Within r2SCAN+rVV10, NaCuCl3 in P-1 is found to have a ΔE to next VB (same spin) of 0.12 eV.
Zr5VFe4 in P4/mmm was studied in r²SCAN, where its ⟨V_Bader⟩(Zr) equals 15.1 Å3, its ⟨V_Bader⟩(V) equals 18.9 Å3 and its ⟨V_Bader⟩(Fe) equals 18.5 Å3.